Simulation summary

Ag₂AlGaS₄ (I4̄, #82) was studied in SevenNet-l3i5 (machine-learned potential), where its transverse speed of sound in a polycrystal equals 2.070 km/s and its elastic Debye temperature equals 248.1 K.
Within rMGGAC, Ca₂Ge₂Te₃Se (Pm, #6) (remark: doubtful: the run may have ended in a false, metastable or unconverged electronic or spin state) is found to have a calculated band gap of 2.10 eV.
Hf4AgCu (P4/mmm) was studied in GGA-PBEsol, where its volume equals 19.0 Å³/atom.
Within r²SCAN, SnGe₂Si₅ (P4̄2m, #111) (under uniaxial strain of +1% in the [001] direction) is found to have a lattice constant a of 5.622 Å, a lattice constant c of 5.687 Å, a density of 3.736 g/cm³, a mean distance to the nearest neighbour of 2.418 Å, a shortest distance from Sn to its first shell of neighbours of 2.539 Å and a longest distance from Sn to its first shell of neighbours of 2.539 Å.
Within GGA-PBEsol, InNiSn (P4/nmm, #129) is found to have a phonon-limited resistivity at 300 K of 16.1 μΩ cm.
MgZn₄O₅ (I4̄, #82) was studied in mTASK, where its mean electron effective mass equals 0.29 m_e.
TiNbAu (P4/nmm, #129) (external pressure of 8 GPa) was studied in GGA-PBEsol, where its density of states within about 0.2 eV of the Fermi level equals 0.881 states/eV per atom.
Within PET-OMat-S (machine-learned potential), Y2CoGe (Amm2) is found to have a bulk modulus of 73 GPa.
CuCrO₂ (Cmcm, #63) (external pressure of 1.5 GPa) was studied in r²SCAN, where its net magnetic moment equals 0.00 μB/atom.
Within vdW-DF2, Ti₆C₃N₂ (C2/m, #12) is found to have a formation energy of -1.23 eV/atom.
Within rVV10, CdSbO₂F (P2₁/m, #11) is found to have a formation energy of -1.66 eV/atom.
ScAgSe₂ (P4̄2₁m, #113) was studied in RS-DDH, where its calculated smallest direct gap equals 1.207 eV.